At the ωB97M-V//r2SCAN+rVV10 level, N₂H₄ on Si(110) terminated by one H atom per surface Si atom (coverage 0.80 per nm², intact) (remark: not checked against measurements) shows an adsorption energy (negative if bound) of -0.30 eV.

According to rev-vdW-DF2, SiH₃N(CH₃)₂ on the Ni/Si-terminated (111) surface of NiSi at an initial Cl coverage of 6.9 atoms nm⁻² (1.16 nm² cell) (remark: this method missed its lab check on clean surfaces; an adsorbed state may be short-lived; it may split as it lands) has a weakening of adsorption relative to the clean surface (positive if weaker) of 0.48 eV.

At the PBEsol ΔSCF on r2SCAN+rVV10 geometries level, a Sn atom (bonded to 4 Cl, and to O of the surface) of intact adsorbed SnCl4 on α-cristobalite SiO2(101) with 2.4 OSiMe3 and 2.4 OH per nm² (coverage 0.61 per nm²) (remark: its lab check passed, but had no case like this; one of several forms of this termination; its calibration, in a metal, may not carry over; less sure, as electrons probably drifted into a level that the hole pulls down) shows a Sn 3d5/2 core ionization energy (relative to the vacuum level of the surface with no adsorbate, calibrated using one experimental peak) of 492.89 eV.

According to LAK on r2SCAN geometries, BP (F-43m) with Te on 1.56% of the P sites (6.7×10²⁰ cm⁻³) (periodic array of neutral dopants, at the undoped r2SCAN lattice, no spin-orbit coupling) (remark: not checked against measurements) has an energy shift of the top of the valence band on doping, with the cores of the host atoms lined up of -0.023 eV, a valence-band-edge spectral weight after doping of 99 %, a VBM weight on Te of 1.1 %, a host-core-aligned shift of the conduction band minimum (CBM) with doping of -0.064 eV, a Bloch character retained by the conduction band edge of 97 % and a CBM weight on Te of 3.7 %.

At the rev-vdW-DF2 level, CH₂CHCH₂-precovered Ru(0001) (2.9 CH₂CHCH₂ per nm²) with adsorbed NH₂NH (1.02 nm² cell) shows a net atoms-in-molecules (AIM) charge of the adsorbate of -0.32 e, a ΔΦ_ads of -0.40 eV and a wavenumber of the stiffest harmonic adsorbate mode of 3335 1/cm.

According to r2SCAN+rVV10, the band of the bend of NH bonded to Hf and Si (one mode per cell) at the reacting site after the step N-H* + N-Hf(NH2)3* → (N)2Hf(NH2)2* + NH3 (earlier: HfCl4 binds at N-H and loses Cl as HCl, then NH3 replaces the grafted group's Cl with NH2, releasing HCl (three times)) on NH₂/NH-terminated β-Si₃N₄(0001) (6.0 NH₂ nm⁻², 6.0 NH nm⁻²) (1.5 nm² cell) (remark: not checked against measurements; the product may have lower forms) has a per-cell infrared absorption intensity for light polarized normal to the surface of 30 km/mol.

At the r²SCAN level, heavily Cl-doped In₂O₃ (Ia-3) with 1.04% substitution on the O sublattice (4.8×10²⁰ cm⁻³) (periodic array of neutral dopants, at the undoped r2SCAN lattice, no spin-orbit coupling) (remark: the same calculation in HSE06 missed its lab check) shows an optical band gap widening of the undoped host with the same number of electrons in the rigid-band model of 0.854 eV, a m*_opt (undoped host, rigid bands, same electron concentration) of 0.329 mₑ and an unscreened ħω_p (undoped host, rigid bands, same electron concentration) of 1.41 eV.

According to LDA, layered hexagonal (held flat) ZnS with Cd on 16.7% of the cation sites (stress-free, one quasi-random Zn40Cd8S48 cell) (remark: not checked against measurements) has a unit-cell edge length a of 3.969 Å and a cell parameter c of 5.634 Å.

According to r2SCAN+rVV10//rev-vdW-DF2, the reaction Cu(CF2C(O)CHC(CF3)O)(cod)* → Cu(CF2C(O)CHC(CF3)O)* + cod* on Al/Cu-terminated η2-CuAl(001) (axes b < c < a) (cod: 1,5-cyclooctadiene) (remark: the same calculation in rev-vdW-DF2 missed its lab check; only an estimate, as no saddle converged) has an activation barrier relative to the adsorbed reactant of 0.93 eV.

At the r2SCAN+rVV10 on rescaled r2SCAN geometries level, the bound F–vacancy pair, with the vacancy on the V site, in CV (space group Fm-3m) (F next to 5 V and 10 C, host C displaced off the lattice sites, including the vacancy's formation, F taken from HF with release of H2, removed V referred to the pure element) (remark: not checked against measurements; run without spin, though r2SCAN would give the crystal moments) shows a heat of solution without zero-point correction of 3.83 eV and a dissolution energy with r2SCAN zero-point correction of 3.77 eV.

According to HSE06 on r2SCAN geometries, a metal with a share of the trapped electrons at interstitial H (charge -1; with two electrons trapped on metals) in amorphous In-Ga-Zn oxide (In:Ga:Zn = 2:1:3) (remark: such values missed their lab check, which had only other elements; a learned potential made the glass; some sites may ionize in a larger cell; some sites aren't minima in HSE06; most sites include a lasting rearrangement of the glass; most sites are probably less stable than at charge +1) has an average absolute ¹¹⁵In quadrupole coupling constant C_Q over 29 sites occupied by In of 333 MHz, a minimum magnitude of the ¹¹⁵In quadrupolar coupling constant C_Q over 29 In sites of 155 MHz, a ¹¹⁵In C_Q magnitude (max. of 29 In sites) of 564 MHz, a 1σ spread in the magnitude of C_Q(¹¹⁵In) across 29 In sites of 107 MHz, a mean magnitude of the ¹¹⁵In quadrupolar coupling constant C_Q over the 6 sites coordinated by 3 O of 306 MHz and a mean magnitude of the ¹¹⁵In quadrupolar coupling constant C_Q over the 15 sites coordinated by 4 O of 327 MHz.

According to TASK, a near-interface V_N–H defect in the Al₂O₃/Al₀.₂₅Ga₀.₇₅N(0001) stack (1.5 Å into the Al0.25Ga0.75N from interface 1, the Ga face, (0001), of Al0.25Ga0.75N against Al2O3) (remark: one site in one model; includes a wider rearrangement of the stack; its depth differs with its charge; the same calculation in HSE06 missed its lab check) has a defect transition level (0/-2) above EV of Al₀.₂₅Ga₀.₇₅N of 3.40 eV.

According to HSE06 on r2SCAN geometries, an H atom (neighbours In at 1.75 Å (which has 4 O), In at 2.44 Å (5 O); nearest O at 2.36 and 2.48 Å) at an O vacancy with one H 2.7 Å away (charge -1; as H on metal; the missing O was bonded to 4 In; the metals nearest to the vacant site are In at 1.9 Å, In at 2.3 Å, In at 2.6 Å, In at 2.7 Å and In at 2.8 Å) in amorphous In-Ga-Zn oxide (In:Ga:Zn = 3:1:1) (remark: such values missed their lab check, which had only other elements; a learned potential made the glass; it may ionize in a larger cell; metals trap two of the electrons, and in HSE06 such forms are almost never as stable as charge +1) has a ²H quadrupole coupling constant C_Q of 0.053 MHz and a quadrupolar asymmetry parameter ηQ of 0.26.

At the B3LYP-D4/C-PCM level, aqueous SiH(OH)-SiH2 in the ring SiH(OH)(SiH2)5 (before any attack on the bond shown by the dash) shows a length of the Si–Si bond to the leaving group of 2.347 Å.

According to HSE06 on r2SCAN geometries, a Ga atom (bonded to 4 O; 3.77 Å from the defect) at an O vacancy holding one H (charge -1; as H on metal; the missing O was bonded to 2 Ga and 1 Zn; nearest metals Ga at 1.2 Å, Ga at 1.7 Å, Zn at 2.7 Å, Ga at 3.5 Å and Zn at 3.6 Å) in amorphous Ga-Zn-O with Ga:Zn = 1:1 (remark: such values missed their lab check; a learned potential made the glass; metals trap two of the electrons) has a ⁷¹Ga NMR quadrupolar coupling parameter C_Q of 12.7 MHz.

At the r2SCAN+rVV10 + harmonic transition-state theory on rescaled rev-vdW-DF2 geometries and vibrations level, hydrogen diffusion from below toward the W(100) surface (1.2 H atoms/nm², from its most stable site 2.15 to 4.3 Å deep to that up to 2.15 Å deep, no tunneling) (remark: the same calculation in rev-vdW-DF2 missed its lab check) shows a log10 k (k in s⁻¹) at 200 °C of 9.7, a log10 k (k in s⁻¹) at 300 °C of 10.3 and a log10 k (k in s⁻¹) at 400 °C of 10.8.